First-principles data

YScB2O6 in R-3 by r²SCAN → high-frequency relative permittivity 3.39, frequency of the lowest-lying optic mode at the zone centre 135 cm^-1, highest zone-centre vibrational frequency including the LO shift 1380 cm^-1
Pa3AgN4S2 in R3m by HSE → high-frequency relative permittivity 8.06, frequency of the lowest-lying optic mode at the zone centre 39 cm^-1, highest zone-centre vibrational frequency including the LO shift 738 cm^-1
ScCaB3O7 in P21 by r²SCAN → high-frequency relative permittivity 3.47, frequency of the lowest-lying optic mode at the zone centre 153 cm^-1, highest zone-centre vibrational frequency including the LO shift 1333 cm^-1
VTiO4 in P-421m by HSE06, on the structure from r2SCAN+U → high-frequency relative permittivity 6.83
LuRbF4 in Pnma by r²SCAN → high-frequency relative permittivity 2.18, frequency of the lowest-lying optic mode at the zone centre -19 cm^-1, highest zone-centre vibrational frequency including the LO shift 494 cm^-1
Ba2FeSbS5 in Pnma by PBEsol+U, on the structure from r2SCAN+rVV10 → high-frequency relative permittivity 7.33
La3SiN4F in Pnma by r2SCANh → high-frequency relative permittivity 6.04, frequency of the lowest-lying optic mode at the zone centre 72 cm^-1, highest zone-centre vibrational frequency including the LO shift 916 cm^-1
BaSr7Ga4Nb4O24 in P3m1 by PBE0 → high-frequency relative permittivity 4.07, frequency of the lowest-lying optic mode at the zone centre -103 cm^-1, highest zone-centre vibrational frequency including the LO shift 876 cm^-1
MoTiGdO6 in Pna21 by HSE06, on the structure from r2SCAN+U → high-frequency relative permittivity 5.51
lithium fluoride in P63/mmc by r²SCAN → high-frequency relative permittivity 1.86, frequency of the lowest-lying optic mode at the zone centre 248 cm^-1, highest zone-centre vibrational frequency including the LO shift 681 cm^-1, mean polar phonon frequency 317 cm^-1 [measured: LiF (rocksalt, Fm-3m): electronic permittivity 1.92 (long-wavelength electronic)]
Ti15ScNaO32 in Pmm2 by B3LYP → high-frequency relative permittivity 3.73, frequency of the lowest-lying optic mode at the zone centre 18 cm^-1, highest zone-centre vibrational frequency including the LO shift 892 cm^-1
TiHfPb2O6 in R3m by HSE → high-frequency relative permittivity 5.62, frequency of the lowest-lying optic mode at the zone centre 35 cm^-1, highest zone-centre vibrational frequency including the LO shift 821 cm^-1